DFT results

Ge on Si's site near the interface of HfO2/SiO2 on Si(001), 0.7 Å into the amorphous SiO2 from interface 2, the first interface of SiO2 with HfO2, at a site bonded to 4 O | HSE (remark: one site in one model; includes a wider rearrangement of the stack; not converged with the cell's size; this method missed its lab check) | defect effective U parameter centered on charge state -1 -1.08 eV
non-crystalline In–Ga–Zn oxide with [In]:[Ga]:[Zn] = 5:1:3, O atom (bonded to 2 In and 2 Zn; 3.05 Å from the defect) at an O vacancy holding two H (charge +2; as one H on metal and a hydroxyl; the missing O was bonded to 2 In, 1 Ga and 1 Zn; nearest metals In at 2.2 Å, Zn at 2.2 Å, In at 2.3 Å, Ga at 2.3 Å and In at 3.4 Å) | r²SCAN (remark: such values missed their lab check; a learned potential made the glass) | ¹⁷O quadrupolar coupling constant C_Q 3.38 MHz | electric field gradient asymmetry parameter 0.32
the reactant complex of the gas-phase oxidative addition Rh(Me-amd)(CO)2 + HBr → RhH(Me-amd)Br(CO)2, singlet; Me-amd: N,N'-dimethylacetamidinate | ωB97M-V//ωB97X-D3(BJ) (remark: not checked against measurements) | 298 K enthalpy referenced to the isolated reactants -29.9 kJ/mol
reaction Ti(N(CH3)2)3(Cp)* → Ti(cyclo[CCHCHCHCH])(N(CH3)2)3* + H* on Si/Ti-terminated C54-TiSi2(131) (axes a < b < c) | rev-vdW-DF2 (remark: the barrier may be too low, as DFT didn't follow the whole path) | C-H bond length in the transition state (breaking bond) 1.55 angstrom | imaginary frequency of the transition state (magnitude, rigid slab) 489 cm^-1 | total net Bader charge of the adsorbed species in the TS geometry -0.81 e | ZPE correction to Ea,fwd -0.12 eV
a 6-atom Nb cluster on hydroxylated α-Al2O3(0001), with 15.3 bridging OH per nm² | r²SCAN+rVV10 (remark: this method missed its lab check; reactions weren't searched for, so a lower one may exist) | relative energy of the surface-bond-cleaving geometry versus the lowest-lying intact geometry -1.64 eV
gas-phase oxidative-addition pathway from IrCl3 + CH4 to IrH(CH3)Cl3 | ωB97X-D3(BJ) (remark: a species has a lower, rearranged form) | Hirshfeld atomic charge q(Ir) in the product 0.35 e
CuCl surface with (110) orientation, ligand transfer Cl* + Htfac → tfac* + HCl (tfac = trifluoroacetylacetonate), which hands tfac to a top Cu atom (originally bonded to 3 Cl), in-plane supercell area: 1.60 nm2 | r²SCAN+rVV10 (remark: the whole slab distorted, so it may not be the real surface) | length of the O–Cu bond formed in the reaction, in the product geometry 2.17 angstrom
rhodium aluminide in #221, Ta impurity, Δμi ≤ 0 and vacancy E_f ≥ 0 as the only bounds on the rich limits, no limits from other compounds | RPBE on r²SCAN geometries (remark: the same calculation in r2SCAN missed its lab check; this route is in doubt) | Q (V_Rh mechanism, equilibrium, Rh-rich, from the most stable site) 7.84 eV | Q (V_Rh mechanism, equilibrium, Al-rich, from the most stable site) 3.11 eV